Simulation summary

r2SCAN gives interstitially incorporated Ru in amorphous Zr2Al2O7 (charge q = 0, average of all cells) (remark: not checked against measurements; a learned potential made the glass) an activation barrier for moving 10 Å from the ground-state site of 2.69 eV.

RPBE//rev-vdW-DF2 predicts that cyclo[C(CH3)CH2CH2CH2CH] adsorbed on Pt(111) (remark: the same calculation in rev-vdW-DF2 missed its lab check) has an adsorption energy (negative values indicate binding) of -0.01 eV and a ΔE_f [CH4(g)/H2(g) reference] of 5.96 eV.

ωB97X-D3(BJ) gives gaseous SnH2Et (name: ethyldihydridotin) a Hirshfeld charge on Sn of 0.29 e, a Hirshfeld net atomic charge of each hydrogen atom bonded only to the central tin atom of -0.10 e, a total Hirshfeld charge of the C₂H₅ ligand of -0.09 e, a Hirshfeld atomic spin population of tin of 0.78, a Hirshfeld spin population of each monatomic H ligand on the central Sn of 0.06 and a Hirshfeld spin population of the C2H5 ligand of 0.12.

HSE06 predicts that a phosphorus interstitial defect in GeSi3 [P-4m2] (ordered compound, μ_i set to the pure elements) (remark: a lower state may be missing; not checked against measurements) has a formation energy (E_F = E_g/2) of 3.24 eV, a defect charge state q (E_F at midgap) of 0.00 e, a formation energy at the VBM for charge state +1 of 2.77 eV, a formation energy at the VBM for charge state 0 of 3.24 eV and a formation energy at the VBM for charge state -1 of 3.78 eV.

r2SCAN+rVV10 gives single Ru atom on freestanding pristine monolayer 1T-TiS2 (relaxed adsorbed position, 48 atoms per periodic cell of the sheet) a work function on the adatom side of the sheet of 5.50 eV.

HSE06-D3(BJ)//r2SCAN+rVV10 gives the reaction O-H* + SiCl4 → O-SiCl3* + HCl on amorphous SiO2 with 4.1 OH per nm² (1.45 nm² cell) (remark: not checked against measurements; one patch of a glass that a learned potential made; the slab has a lower form) a reaction energy from the separated reactants to the adsorbed products of -0.71 eV, a reaction energy from the separated reactants to the separated products of -0.35 eV and a gaseous product desorption energy of 0.35 eV.

PW6B95-D3(BJ)//ωB97X-D3(BJ) (ωB97X-V for some structures) predicts that the gas-phase oxidative addition Ru(PhEt) + HI → RuH(PhEt)I (PhEt: ethylbenzene) (remark: the same calculation in ωB97M-V missed its lab check on transition metals' reaction enthalpies) has an enthalpy change from reactants to products at 298 K of -267.0 kJ mol⁻¹.

r2SCAN+rVV10//rev-vdW-DF2 gives the loss of one H atom from adsorbed SiHI3 to the Ni/Si-terminated NiSi(111) surface, leaving SiI3* and H* (remark: the same calculation in rev-vdW-DF2 missed its lab check; further bonds break past the saddle) an activation energy (E_a) relative to the adsorbed reactant state of 0.09 eV and an E_TS − E(gas-phase reactant) of -0.73 eV.